DFT results

neighborite (sodium magnesium fluoride) by DFT-r2SCAN => density 3.12 g/cm^3, ΔE vs. competing phases -24 meV per atom, cohesive energy Ec 4.60 eV atom⁻¹ [experimental value: density 3.058 g/cm³ (neighborite, perovskite type, Pcmn, X-ray density)]